r2SCAN+rVV10 predicts that Tl2CuRhCl6 in R3 has an atomic volume of 23.8 Å^3/atom.